Calculated properties

At the ωB97M-V//ωB97X-D3(BJ) level, gaseous MoOF3 (name: trifluorooxomolybdenum) shows a Mo 4d share of the orbital emptied by vertical ionization of 66 %, a F 2p share of the orbital emptied by vertical ionization of 24 %, a O 2p share of the orbital emptied by vertical ionization of 4 %, a share of the orbital emptied by vertical ionization that lies outside the free atoms' occupied shells of 6 % and a root-mean-square radius of the orbital emptied by vertical ionization of 1.3 Å.
According to ωB97M-V//ωB97X-D3(BJ), gaseous Mo(NtBu)2(NH2) (name: amidobis(tert-butylimido)molybdenum) has a Mo 4d share of the orbital emptied by vertical ionization of 59 %, a Mo 5s share of the orbital emptied by vertical ionization of 21 %, a N 2p share of the orbital emptied by vertical ionization of 14 %, a share of the orbital emptied by vertical ionization that lies outside the free atoms' occupied shells of 4 % and a root-mean-square radius of the orbital emptied by vertical ionization of 1.5 Å.
According to ωB97M-V//ωB97X-D3(BJ), gaseous Mo(NH2)3 (name: triamidomolybdenum) has a Mo 4d share of the orbital emptied by vertical ionization of 70 %, a Mo 5s share of the orbital emptied by vertical ionization of 21 %, a N 2p share of the orbital emptied by vertical ionization of 6 % and a root-mean-square radius of the orbital emptied by vertical ionization of 1.4 Å.
At the ωB97M-V//ωB97X-D3(BJ) level, gaseous MoSF (name: fluorosulfidomolybdenum) shows a Mo 4d share of the orbital emptied by vertical ionization of 38 %, a Mo 5s share of the orbital emptied by vertical ionization of 38 %, a S 3p share of the orbital emptied by vertical ionization of 16 %, a share of the orbital emptied by vertical ionization that lies outside the free atoms' occupied shells of 6 % and a root-mean-square radius of the orbital emptied by vertical ionization of 1.7 Å.
At the ωB97M-V//ωB97X-D3(BJ) level, gaseous MoCp2F (name: bis(cyclopentadienyl)fluoromolybdenum) (remark: spin-contaminated) shows a Mo 4d share of the orbital emptied by vertical ionization of 68 %, a C 2p share of the orbital emptied by vertical ionization of 22 %, a F 2p share of the orbital emptied by vertical ionization of 8 % and a root-mean-square radius of the orbital emptied by vertical ionization of 1.6 Å.
According to ωB97M-V//ωB97X-D3(BJ), gaseous MoO(Me-amd) (name: (N,N'-dimethylacetamidinato)oxomolybdenum) has a Mo 4d share of the orbital emptied by vertical ionization of 36 %, a Mo 5s share of the orbital emptied by vertical ionization of 34 %, a O 2p share of the orbital emptied by vertical ionization of 19 %, a share of the orbital emptied by vertical ionization that lies outside the free atoms' occupied shells of 9 % and a root-mean-square radius of the orbital emptied by vertical ionization of 1.7 Å.
According to ωB97M-V//ωB97X-D3(BJ), gaseous MoO(NH2)2 (name: diamidooxomolybdenum) (remark: a ground state's spin is unsure) has a Mo 4d share of the orbital emptied by vertical ionization of 70 %, a Mo 5s share of the orbital emptied by vertical ionization of 20 %, a N 2p share of the orbital emptied by vertical ionization of 4 % and a root-mean-square radius of the orbital emptied by vertical ionization of 1.4 Å.
According to ωB97M-V//ωB97X-D3(BJ), gaseous MoCpH2 (name: (cyclopentadienyl)dihydridomolybdenum) has a Mo 4d share of the orbital emptied by vertical ionization of 77 %, a H 1s share of the orbital emptied by vertical ionization of 10 %, a C 2p share of the orbital emptied by vertical ionization of 7 % and a root-mean-square radius of the orbital emptied by vertical ionization of 1.4 Å.
At the ωB97M-V//ωB97X-D3(BJ) level, gaseous Mo(NtBu)Me2 (name: (tert-butylimido)dimethylmolybdenum) shows a Mo 4d share of the orbital emptied by vertical ionization of 66 %, a Mo 5s share of the orbital emptied by vertical ionization of 20 %, a C 2p share of the orbital emptied by vertical ionization of 9 % and a root-mean-square radius of the orbital emptied by vertical ionization of 1.5 Å.
At the ωB97M-V//ωB97X-D3(BJ) level, gaseous MoCp2Me2 (name: bis(cyclopentadienyl)dimethylmolybdenum) shows a Mo 4d share of the orbital emptied by vertical ionization of 76 %, a C 2p share of the orbital emptied by vertical ionization of 18 % and a root-mean-square radius of the orbital emptied by vertical ionization of 1.6 Å.
At the ωB97M-V//ωB97X-D3(BJ) level, gaseous Mo(SiMe3)F5 (name: pentafluoro(trimethylsilyl)molybdenum) shows a Mo 4d share of the orbital emptied by vertical ionization of 44 %, a F 2p share of the orbital emptied by vertical ionization of 20 %, a Si 3p share of the orbital emptied by vertical ionization of 16 %, a C 2p share of the orbital emptied by vertical ionization of 8 %, a share of the orbital emptied by vertical ionization that lies outside the free atoms' occupied shells of 6 % and a root-mean-square radius of the orbital emptied by vertical ionization of 1.8 Å.
At the ωB97M-V//ωB97X-D3(BJ) level, gaseous Mo(CNMe) (name: (methyl isocyanide)molybdenum) (remark: a ground state's spin is unsure) shows a Mo 4d share of the orbital emptied by vertical ionization of 42 %, a C 2p share of the orbital emptied by vertical ionization of 32 %, a N 2p share of the orbital emptied by vertical ionization of 18 % and a root-mean-square radius of the orbital emptied by vertical ionization of 1.8 Å.
According to ωB97M-V//ωB97X-D3(BJ), gaseous Mo(CO)4(SMe2) (name: tetracarbonyl(dimethyl sulfide)molybdenum) has a Mo 4d share of the orbital emptied by vertical ionization of 66 %, a O 2p share of the orbital emptied by vertical ionization of 18 %, a C 2p share of the orbital emptied by vertical ionization of 12 % and a root-mean-square radius of the orbital emptied by vertical ionization of 1.8 Å.
At the ωB97M-V//ωB97X-D3(BJ) level, gaseous Mo(CO)4(CNMe) (name: tetracarbonyl(methyl isocyanide)molybdenum) shows a Mo 4d share of the orbital emptied by vertical ionization of 68 %, a O 2p share of the orbital emptied by vertical ionization of 16 %, a C 2p share of the orbital emptied by vertical ionization of 10 %, a N 2p share of the orbital emptied by vertical ionization of 4 % and a root-mean-square radius of the orbital emptied by vertical ionization of 1.8 Å.
At the ωB97M-V//ωB97X-D3(BJ) level, gaseous MoCp(CO)3 (name: tricarbonyl(cyclopentadienyl)molybdenum) (remark: spin-contaminated) shows a Mo 4d share of the orbital emptied by vertical ionization of 58 %, a C 2p share of the orbital emptied by vertical ionization of 24 %, a O 2p share of the orbital emptied by vertical ionization of 13 % and a root-mean-square radius of the orbital emptied by vertical ionization of 1.8 Å.
According to ωB97M-V//ωB97X-D3(BJ), gaseous MoEtCl4 (name: tetrachloro(ethyl)molybdenum) has a Mo 4d share of the orbital emptied by vertical ionization of 63 %, a Cl 3p share of the orbital emptied by vertical ionization of 34 % and a root-mean-square radius of the orbital emptied by vertical ionization of 1.7 Å.
At the ωB97M-V//ωB97X-D3(BJ) level, gaseous Mo(CO)(CNMe) (name: carbonyl(methyl isocyanide)molybdenum) (remark: a ground state's spin is unsure) shows a Mo 4d share of the orbital emptied by vertical ionization of 71 %, a O 2p share of the orbital emptied by vertical ionization of 14 %, a C 2p share of the orbital emptied by vertical ionization of 10 % and a root-mean-square radius of the orbital emptied by vertical ionization of 1.6 Å.
At the ωB97M-V//ωB97X-D3(BJ) level, gaseous MoClBr2 (name: dibromochloromolybdenum) shows a Mo 4d share of the orbital emptied by vertical ionization of 70 %, a Cl 3p share of the orbital emptied by vertical ionization of 18 %, a Br 4p share of the orbital emptied by vertical ionization of 10 % and a root-mean-square radius of the orbital emptied by vertical ionization of 1.6 Å.
At the ωB97M-V//ωB97X-D3(BJ) level, gaseous Mo(NtBu)2(OH) (name: bis(tert-butylimido)(hydroxo)molybdenum) shows a Mo 4d share of the orbital emptied by vertical ionization of 62 %, a Mo 5s share of the orbital emptied by vertical ionization of 21 %, a N 2p share of the orbital emptied by vertical ionization of 9 %, a share of the orbital emptied by vertical ionization that lies outside the free atoms' occupied shells of 4 % and a root-mean-square radius of the orbital emptied by vertical ionization of 1.5 Å.
At the ωB97M-V//ωB97X-D3(BJ) level, gaseous MoCl3(OiPr) (name: trichloro(isopropoxo)molybdenum) shows a Mo 4d share of the orbital emptied by vertical ionization of 60 %, a Cl 3p share of the orbital emptied by vertical ionization of 29 %, a O 2p share of the orbital emptied by vertical ionization of 7 % and a root-mean-square radius of the orbital emptied by vertical ionization of 1.7 Å.
At the ωB97M-V//ωB97X-D3(BJ) level, gaseous MoCl2(NH2) (name: amidodichloromolybdenum) shows a Mo 4d share of the orbital emptied by vertical ionization of 70 %, a Cl 3p share of the orbital emptied by vertical ionization of 28 % and a root-mean-square radius of the orbital emptied by vertical ionization of 1.6 Å.
At the ωB97M-V//ωB97X-D3(BJ) level, gaseous MoO2(OH) (name: hydroxodioxomolybdenum) shows a Mo 4d share of the orbital emptied by vertical ionization of 56 %, a O 2p share of the orbital emptied by vertical ionization of 20 %, a Mo 5s share of the orbital emptied by vertical ionization of 18 %, a share of the orbital emptied by vertical ionization that lies outside the free atoms' occupied shells of 6 % and a root-mean-square radius of the orbital emptied by vertical ionization of 1.4 Å.
According to ωB97M-V//ωB97X-D3(BJ), gaseous MoCl3(OEt) (name: trichloro(ethoxo)molybdenum) has a Mo 4d share of the orbital emptied by vertical ionization of 60 %, a Cl 3p share of the orbital emptied by vertical ionization of 30 %, a O 2p share of the orbital emptied by vertical ionization of 6 % and a root-mean-square radius of the orbital emptied by vertical ionization of 1.7 Å.
According to ωB97M-V//ωB97X-D3(BJ), gaseous Mo(NtBu)2Cl (name: bis(tert-butylimido)chloromolybdenum) has a Mo 4d share of the orbital emptied by vertical ionization of 64 %, a Mo 5s share of the orbital emptied by vertical ionization of 18 %, a N 2p share of the orbital emptied by vertical ionization of 9 % and a root-mean-square radius of the orbital emptied by vertical ionization of 1.5 Å.
At the ωB97M-V//ωB97X-D3(BJ) level, gaseous MoCpCl(CO)3 (name: tricarbonylchloro(cyclopentadienyl)molybdenum) shows a Mo 4d share of the orbital emptied by vertical ionization of 58 %, a C 2p share of the orbital emptied by vertical ionization of 15 %, a O 2p share of the orbital emptied by vertical ionization of 14 %, a Cl 3p share of the orbital emptied by vertical ionization of 8 % and a root-mean-square radius of the orbital emptied by vertical ionization of 1.9 Å.
According to ωB97M-V//ωB97X-D3(BJ), gaseous MoOF2 (name: difluorooxomolybdenum) has a Mo 4d share of the orbital emptied by vertical ionization of 77 %, a F 2p share of the orbital emptied by vertical ionization of 19 % and a root-mean-square radius of the orbital emptied by vertical ionization of 1.2 Å.
According to ωB97M-V//ωB97X-D3(BJ), gaseous MoHCl3 (name: trichlorohydridomolybdenum) has a Mo 4d share of the orbital emptied by vertical ionization of 70 %, a Cl 3p share of the orbital emptied by vertical ionization of 27 % and a root-mean-square radius of the orbital emptied by vertical ionization of 1.6 Å.
According to ωB97M-V//ωB97X-D3(BJ), gaseous Mo(NtBu)(OH)2 (name: (tert-butylimido)dihydroxomolybdenum) (remark: a ground state's spin is unsure) has a Mo 4d share of the orbital emptied by vertical ionization of 70 %, a Mo 5s share of the orbital emptied by vertical ionization of 22 % and a root-mean-square radius of the orbital emptied by vertical ionization of 1.4 Å.